DFT results

- chlorine abstraction from adsorbed Al(N(CH$_3$)$_2$)2Cl by the aluminum/nickel-terminated (110) face of NiAl to leave Al(N(CH$_3$)$_2$)2 and Cl on the surface: RPBE//rev-vdW-DF2 (remark: this method puts whole depositions too far uphill) reaction energy with each species adsorbed separately 0.77 eV
- amorphous organosilicate dielectric (SiCOH) with a CH$_2$ bridge fraction of 0.25 (model composition Si$_{32}$C$_{16}$O$_{48}$H$_{32}$), reaction Si-O + H2 → Si-H + H-O of one molecule with one Si-O bond, one typical bond, r = 1.62 Å, θ(Si–O–Si) = 138°, nearest neighbors of attacked Si: 3 O and 1 C, of leaving O: 2 Si: r²SCAN on r²SCAN+rVV10 geometries (remark: the same calculation in r2SCAN+rVV10 missed its lab check on reaction energies; the glass is a bond-switching model) reaction energy relative to the gas-phase molecule and the pristine glass (negative = exothermic) 2.05 eV
- reaction Me-amd* + O* → CH3NC(CH3)NCH2* + OH* on Ru(0001), Me-amd: N,N'-dimethylacetamidinate: r²SCAN+rVV10//rev-vdW-DF2 (remark: not checked against measurements) reaction energy with each species adsorbed separately 0.38 eV
- *Mo(OH)Cl$_4$ → *MoCl$_4$ + *OH on β-Mo$_2$N(001) (Mo/N-terminated): RPBE//rev-vdW-DF2 (remark: this method puts whole depositions too far uphill) reaction energy with each species adsorbed separately -0.11 eV